Formula & Symmetry & System & Functional & IP [eV] \\
\hline
(110) InGaAsSb surface & P222₁ & 17.3 Å thick layer & PBEsol+D3(BJ) & 4.5 \\